non-crystalline Si$_{0.39}$Ca$_{0.27}$B$_{0.21}$Al$_{0.13}$O$_{0.88}$N$_{0.45}$
functional: r²SCAN+rVV10
remark: a learned potential made the glass
mean bond distance: 1.945 Å
energy of formation ΔE$_{f}$: -2.381 eV atom⁻¹

non-crystalline SiO$_{2}$-MgO-Al$_{2}$O$_{3}$-B$_{2}$O$_{3}$ (molar ratio 62.6:25.7:7.3:4.5)
functional: r²SCAN+rVV10
remark: a learned potential made the glass
mean bond distance: 1.740 Å
energy of formation ΔE$_{f}$: -2.965 eV atom⁻¹

amorphous Si63Ca25B12 oxide
functional: r²SCAN+rVV10
remark: a learned potential made the glass
mean bond distance: 1.861 Å
energy of formation ΔE$_{f}$: -3.026 eV atom⁻¹

non-crystalline B$_{2}$O$_{3}$-SrO-SiO$_{2}$ (molar ratio 32.5:35.8:31.8)
functional: r²SCAN+rVV10
remark: a learned potential made the glass
mean bond distance: 1.982 Å
energy of formation ΔE$_{f}$: -2.881 eV atom⁻¹